Calculated properties

With DFT (r2SCAN), we obtain for CaMg5Se6 [C2/m] a unit cell dimension a of 6.804 angstrom, a unit-cell edge length b of 11.79 angstrom, a unit-cell edge length c of 6.800 angstrom, a volumetric mass density of 4.103 g cm⁻³, a nearest-neighbor distance averaged over all atoms of 2.711 angstrom and a lattice parameter β (conventional cell) of 109.5 degrees.
With EAM (force field), we obtain for orthorhombic Zr4TaAl [Amm2, orthorhombic] (remark: doubtful: the cell and its end members may not have kept one structure) a mixing energy relative to Ta5Al and Zr5Al in the Cmmm structure of -13.57 meV atom⁻¹.
Calculations on tetragonal ordered NbTaGe0.5Si0.5 [P4mm, tetragonal] with optB86b-vdW yield a formation energy per atom of -0.37 eV atom⁻¹.
Calculations on monoclinic BeZnSe2 [Cm, monoclinic] with DFT (r2SCAN) yield a mean electronic dielectric constant ε_∞ of 5.986 and a long-wavelength index of refraction (isotropic average) of 2.447.
With revPBE0, we obtain for rhombohedral AlB4P3As2 [R3m, rhombohedral] (at 3 GPa) a mean atomic volume of 13.8 Å3/atom.
In experiments on unstrained MgSe (rock salt, Fm-3m), the density is 4.21 g/cm³. Calculations on zinc-blende MgSe [F-43m] (+1% biaxial strain in the (110) plane) with DFT (r2SCAN) yield a volumetric mass density of 3.238 g cm⁻³, a nearest-neighbor distance averaged over all atoms of 2.577 angstrom, a min. Se–1NN distance of 2.577 angstrom, a first-shell Se bond distance (max.) of 2.586 angstrom and an ε_⊥ (normal to the (110) plane) of -0.850 %.
Calculations on orthorhombic V5Ge [Cmmm, orthorhombic] (at 10 GPa) with DFT (r2SCAN) yield a unit cell dimension a of 4.073 angstrom, a unit-cell edge length b of 12.13 angstrom, a unit-cell edge length c of 3.087 angstrom, a volumetric mass density of 7.127 g cm⁻³, a nearest-neighbor distance averaged over all atoms of 2.517 angstrom and a min. Ge–1NN distance of 2.555 angstrom.
With PBEsol+D3(BJ), we obtain for rhombohedral ordered Mg0.5Cd0.25Zn0.25Se [R3m, rhombohedral] a hole conductivity effective mass (directional harmonic mean) of 0.375 m₀.